1. MgHgTe2 in R-3m: r2SCAN+rVV10 density ρ 5.67 g cm⁻³, formation energy ΔEcp relative to the most competing phases 137 meV per atom, cohesive energy per atom 2.35 eV/atom
2. Sc7ZrV7O28(CO4) in Fmm2: HSE06 density ρ 3.91 g cm⁻³, formation energy ΔEcp relative to the most competing phases 27 meV per atom
3. Mg7Be16N15 in P-1: SCAN density ρ 3.04 g cm⁻³
4. FeNi2 in P2/m: r2SCAN density ρ 8.76 g cm⁻³, formation energy ΔEcp relative to the most competing phases 49 meV per atom, cohesive energy per atom 4.73 eV/atom, electronic DOS g(EF) 0.67 per eV per atom [observed: FeNi2 (awaruite, Pm-3m): density = 8.1 g/cm³ (natural mineral, specific gravity, minor Co, S and SiO2)]
5. Ba3Nb2O7 in I4/mmm: r2SCAN density ρ 6.50 g cm⁻³, cohesive energy per atom 6.31 eV/atom, electronic DOS g(EF) 0.23 per eV per atom
6. V2Mo3Te10 in C2/m: r2SCAN+D4 density ρ 7.15 g cm⁻³, formation energy ΔEcp relative to the most competing phases 84 meV per atom, electronic DOS g(EF) 0.30 per eV per atom
7. Sr2YN2 in R-3m: r2SCAN+rVV10 density ρ 4.36 g cm⁻³, formation energy ΔEcp relative to the most competing phases 62 meV per atom, cohesive energy per atom 4.75 eV/atom, electronic DOS g(EF) 0.15 per eV per atom
8. Sc8Hf6N9 in R-3m: r2SCAN density ρ 8.08 g cm⁻³, formation energy ΔEcp relative to the most competing phases 35 meV per atom, cohesive energy per atom 6.62 eV/atom, electronic DOS g(EF) 0.28 per eV per atom
9. Sc2S3-type lutetium sesquiselenide: r2SCAN density ρ 7.21 g cm⁻³, formation energy ΔEcp relative to the most competing phases -152 meV per atom, cohesive energy per atom 5.34 eV/atom
10. tetragonal pentatantalum trisilicide: r2SCAN density ρ 13.00 g cm⁻³, formation energy ΔEcp relative to the most competing phases -61 meV per atom, cohesive energy per atom 7.39 eV/atom, electronic DOS g(EF) 0.33 per eV per atom [observed: density = 13.06 g/cm³ (X-ray)]
11. Ni(NO3)2 (nickel dinitrate) in P-3: r2SCAN+U+rVV10 density ρ 3.33 g cm⁻³
12. LiTi2Ta6Nb10C15S6 in P-31m: r2SCAN density ρ 8.02 g cm⁻³, formation energy ΔEcp relative to the most competing phases 31 meV per atom, cohesive energy per atom 7.25 eV/atom, electronic DOS g(EF) 0.11 per eV per atom